Within PBE, a (001)-oriented surface of bcc iron (t_film = 12.9 Å) (remark: doubtful: it includes the strain energy of another functional's geometry) is found to have an E_surf of 2.52 J/m^2. When Fe (Im-3m) is measured, the mean surface energy is 2.1 J/m² (generally measured just below the melting point).

Within PBEsol, the (101) surface of Ca3Cu2O4Cl2 (space group I4/mmm) (3.8 Å film) (remark: doubtful: it includes the strain energy of another functional's geometry) is found to have an E_surf of 1.01 J/m^2.

Within PET-OMat-S (machine-learned potential), a (112̄0)-oriented surface of ZrNbN₂ (space group P6̄m2) (t_film = 7.6 Å) is found to have an E_surf of 2.13 J/m^2.

Within PBEsol, a (010)-oriented surface of TiSi (titanium monosilicide) (space group Cmmm) (t_film = 16.5 Å) is found to have an E_surf of 1.36 J/m^2.

Within optB88-vdW, a (100)-oriented surface of Lu₂Pd₂In (space group P4/mbm) (t_film = 7.6 Å) (remark: doubtful: it includes the strain energy of another functional's geometry) is found to have an E_surf of 1.52 J/m^2.

Within SevenNet-l3i5 (machine-learned potential), a (010)-oriented surface of TiSiO₄ (titanium orthosilicate) (space group Pmc2₁) (t_film = 15.3 Å) is found to have an E_surf of 1.21 J/m^2.

A (010)-oriented surface of FeCoNi (space group Imm2) (t_film = 8.7 Å) was studied in PW91 (remark: doubtful: it includes the strain energy of another functional's geometry), where its E_surf equals 2.55 J/m^2.

Within PET-OMAD-S (machine-learned potential), the (100) surface of ZrTiSi2 (space group Pmn21) (5.6 Å film) is found to have an E_surf of 2.02 J/m^2.

Within PBE, the (010) surface of TiVSi4 (space group Amm2) (5.2 Å film) is found to have an E_surf of 1.89 J/m^2.

Within PBE, a (001)-oriented surface of Ni₃Al₄ (space group C2/m) (t_film = 13.6 Å) (remark: doubtful: it includes the strain energy of another functional's geometry) is found to have an E_surf of 1.39 J/m^2.

Within WC, a (110)-oriented surface of L10 NiZn (t_film = 11.5 Å) (remark: doubtful: it includes the strain energy of another functional's geometry) is found to have an E_surf of 1.90 J/m^2.

The (11-20) surface of CdZnTe2 (space group P3m1) (9.0 Å film) was studied in PET-MAD-S 1.6 (machine-learned potential), where its E_surf equals 0.24 J/m^2.

The (001) surface of YNbO4 (space group P2/c) (10.5 Å film) was studied in SevenNet-l3i5 (machine-learned potential), where its E_surf equals 0.80 J/m^2.

A (010)-oriented surface of Pb₃Sn₂Se₂Te₃ (space group Imm2) (t_film = 12.5 Å) was studied in PET-OMat-S (machine-learned potential), where its E_surf equals 0.08 J/m^2.

Within SevenNet-l3i5+D3(BJ) (machine-learned potential), the (110) surface of anatase TiO2 (space group I41/amd) (5.3 Å film) is found to have an E_surf of 1.25 J/m^2. When TiO2 (anatase, I41/amd) is measured, the mean surface energy is 0.74 J/m² (anhydrous surface).

Within r2SCAN, a (010)-oriented surface of InGa₂Sb₃ (space group Cm) (t_film = 6.7 Å) is found to have an E_surf of 0.54 J/m^2.